Computed values

In3AlGa2Se6, sheet | HSE06@PBE (remark: doubtful) | electron affinity (EA) 4.31 eV
wurtzite CuCl in P63mc, (11-20) surface, 3.7 Å film | GGA-PBEsol | electron affinity (EA) 3.22 eV
alpha-quartz germanium(IV) oxide, (0001) face, 5.7 Å thick film | LDA | electron affinity (EA) 6.74 eV
hafnium zirconium tin sulfide HfZrSn2S8 in Pm, monoclinic, sheet, 2-layer slab | PBE+D3(BJ) | electron affinity (EA) 5.34 eV
rhombohedral moly disulfide, sheet, 3-layer slab | LAK (remark: doubtful) | electron affinity (EA) 4.47 eV; vs experiment: MoS2 (P63/mmc): electron affinity 4 eV
BiSb3S3Te3, sheet | r²SCAN (remark: doubtful) | electron affinity (EA) 4.63 eV
α-lithium aluminium oxide in R-3m, rhombohedral, (11-20) face, 8.5 Å thick film | GGA-PBE | electron affinity (EA) 2.35 eV
BiSbSeTe2 in R3m, rhombohedral, sheet, 1 layer thick | LDA (remark: doubtful) | electron affinity (EA) 4.85 eV